Simulation summary

formula, space group, case, method, result
Sc3Ti2N4, C2/m, -, r²SCAN, formation energy from the elements -1.9 eV per atom
α-NaFeO2-type SrHfN2, "R-3m, #166", "temperature: 300, mass of: Sr, mass: 7.0", "Boltzmann equation in the hybrid HSE06, with Sr's mass set to 7", "HSE06 Boltzmann-transport mean phonon thermal conductivity at 300 K with mass substitution on one element 7.96 W/m·K; lattice thermal conductivity along the most conductive direction at 300 K from the Boltzmann transport equation (HSE06, atomic mass of one element changed) 8.55 W/m·K; smallest eigenvalue of κ_lat (HSE06, phonon BTE, T = 300 K, one element's mass altered) 6.77 W/m·K; ratio of maximum to minimum directional lattice thermal conductivity at 300 K from the Boltzmann transport equation with HSE06 and a modified atomic mass for one element 1.26; average κL without isotope scattering at 300 K (HSE06 BTE, one element's mass modified) 7.99 W/m·K; mean frequency-normalised phonon broadening at 300 K from HSE06 Boltzmann transport with one element's atomic mass artificially changed 3.41 %"